{"compound": "MgZr3C", "space_group": "Pm-3m, #221", "system": "spin-orbit: if heavy", "method": "phonons alone in r²SCAN, at 300 K", "phonon-limited resistivity at 300 K [μΩ cm]": 33.01, "mean free path of electrons at 300 K in r2SCAN, with any correction for spin-orbit coupling [nm]": 5.2}
{"compound": "Fe2Al", "space_group": "I4/mmm, #139", "method": "phonons alone in PBEsol, with the spins held in order, at 300 K", "phonon-limited resistivity at 300 K [μΩ cm]": 20.02, "phonon-limited mean free path of electrons at 300 K [nm]": 5.7}
{"compound": "ScHfN2", "space_group": "R-3m, #166", "system": "spin-orbit: if heavy", "method": "the Boltzmann equation for a metal (on r²SCAN's electron-phonon coupling, with PBEsol's spin-orbit correction)", "phonon-limited resistivity at 300 K [μΩ cm]": 11.17, "phonon-limited resistivity at 300 K along the best direction in r2SCAN, with any correction for spin-orbit coupling [μΩ cm]": 11.06, "ratio of the highest to the lowest resistivity by direction in r2SCAN, with any correction for spin-orbit coupling": 1.01, "mean free path of electrons at 300 K in r2SCAN, with any correction for spin-orbit coupling [nm]": 9.7, "Drude lifetime of the electrons at 300 K in r2SCAN, with any correction for spin-orbit coupling [fs]": 9.6, "resistivity at 300 K of a square wire 8 nm wide in r2SCAN, with any correction for spin-orbit coupling [μΩ cm]": 25.1}
{"compound": "L12 Ni3Pd", "space_group": "Pm-3m", "method": "phonons alone in PBEsol, with the spins held in order, at 300 K", "phonon-limited resistivity at 300 K [μΩ cm]": 2.13, "phonon-limited mean free path of electrons at 300 K [nm]": 61.7}